r²SCAN+rVV10 predicts that MgCd3Se4 (space group P-43m) has a rms displacement along one axis at 298 K (Mg) of 0.137 Å, a rms displacement along one axis at 298 K (Cd) of 0.148 Å and a rms displacement along one axis at 298 K (Se) of 0.130 Å.